Simulation summary

* otherwise clean Si(001)-2×1, reaction SiH2* → SiH* + H* (decomposition of an adsorbed fragment; the group's H moves to a surface Si atom that is bonded to its site) bridging neighbouring atoms of two dimers in one row (Si and Si), 2.36 nm² cell: transition-state theory on rev-vdW-DF2//r2SCAN+rVV10 (remark: r2SCAN+rVV10 missed its lab check on barriers; the reference surface relaxed to a lower form) lg(k/s⁻¹) at 400 °C 7.9, lg(k/s⁻¹) at 600 °C 9.1, lg(k/s⁻¹) at 800 °C 9.9, lg(k/s⁻¹) at 1000 °C 10.4
* otherwise clean silicon (001)-(2×1) surface, reaction GeH3* → GeH2* + H* (decomposition of an adsorbed fragment; the group's H moves to a surface Si atom that is three or more bonds from its site, and its Ge atom bonds to a surface Si atom that is two bonds from its site) at the two atoms of one dimer (Ge-GeH3 and Ge-H), slab model with a 2.36 nm² lateral cell: transition-state theory on RPBE//r2SCAN+rVV10 (remark: r2SCAN+rVV10 missed its lab check on barriers; a bare dimer is flat rather than buckled in some state; a lower path may exist; a spin crossing wasn't calculated; a structure isn't fully relaxed) lg(k/s⁻¹) at 400 °C 7.6, lg(k/s⁻¹) at 600 °C 8.8, lg(k/s⁻¹) at 800 °C 9.5, lg(k/s⁻¹) at 1000 °C 10.0
* amorphous SiO2 with 4.1 OH per nm², reaction O-H* + Si(OMe)4 → O-Si(OMe)3* + MeOH (first ligand exchange), 1.45 nm² cell: transition-state theory on RPBE//r2SCAN+rVV10 (remark: r2SCAN+rVV10 missed its lab check on barriers; a higher saddle may lie on the way; one patch of a glass that a learned potential made) log10 k (s⁻¹) for barrier crossing from the adsorbed state, 100 °C -5.3, log10 k (s⁻¹) for barrier crossing from the adsorbed state, 200 °C -1.6